First-principles data

Hf2 O8 Ti1 Zr1 (Pmm2)
functional: DFT-LDA
orientationally averaged effective hole mass (harmonic average): 1.582 m_e

Cd1 In5 Li6 (P3m1)
functional: MACE-MPA-0 (machine-learned potential)
remark: without LO-TO splitting
highest optical phonon frequency at Γ: 294 1/cm